Task: estimate the r2SCAN+rVV10 result for an antipolar o-ZrO2 (010) film (Pbca, freestanding, 5 cation layers thick) (10.1 x 5.3 x 5.1 Å reference cell for hkl, uncovered surfaces) (remark: not checked against measurements).
Answer: ⟨d_bond⟩ in cation layer 1 from the surface (both faces averaged) 2.061 Å, ⟨d_bond⟩ in cation layer 2 from the surface (both faces averaged) 2.141 Å and ⟨d_bond⟩ in cation layer 3 from the surface (both faces averaged) 2.149 Å

Task: estimate the r2SCAN+rVV10 result for a slab model of the monoclinic Hf0.5Zr0.5O2 (001) surface (P21/c, free-standing, 8 cation layers) (alternating Hf/Zr layers, coverage of 2 H2O per 27 Å² surface cell on each side) (remark: not checked against measurements; sensitive to the arrangement of H).
Answer: average nearest-neighbour bond length in cation plane 1 starting from the higher-vacuum-level face 2.140 Å, average nearest-neighbour bond length in cation plane 2 starting from the higher-vacuum-level face 2.132 Å, average nearest-neighbour bond length in cation plane 3 starting from the higher-vacuum-level face 2.134 Å, average nearest-neighbour bond length in cation plane 4 starting from the higher-vacuum-level face 2.133 Å, average nearest-neighbour bond length in cation plane 5 starting from the higher-vacuum-level face 2.133 Å and average nearest-neighbour bond length in cation plane 6 starting from the higher-vacuum-level face 2.133 Å

Q: What does r2SCAN+rVV10 give for a free-standing (100) film of 6 cation layers cut from polar orthorhombic (Pca21) HfO2 (polar axis c, with 2 HCl taken up on each face per 25 Å² cell) (remark: not checked against measurements)?
A: The ⟨d_bond⟩ in cation layer 1 from the surface (both faces averaged) is 2.168 Å, the ⟨d_bond⟩ in cation layer 2 from the surface (both faces averaged) is 2.125 Å and the ⟨d_bond⟩ in cation layer 3 from the surface (both faces averaged) is 2.128 Å.